LaHg3 (P63/mmc): theory against experiment

Density. Calculations give 11.85 g/cm³ with DFT (r2SCAN) and 11.56 g/cm³ with DFT (PBE). Measurements give 12.3 g/cm³ (Ni3Sn type, hexagonal, X-ray density, calculated from measured cell).